Calculated properties

crystal	space group	functional	result
SnTe2	R-3m	r2SCAN+rVV10	tin 5s density of states at the Fermi energy per eV per tin atom 0.11; tin 5p density of states at the Fermi energy per eV per tin atom 0.042; tellurium 5s density of states at the Fermi energy per eV per tellurium atom 0.012; tellurium 5p density of states at the Fermi energy per eV per tellurium atom 0.37
Pa₂PbSe₆	P-31m	r2SCAN+rVV10	ab-plane hole mass 0.37 m0; hole effective mass along c 0.31 m0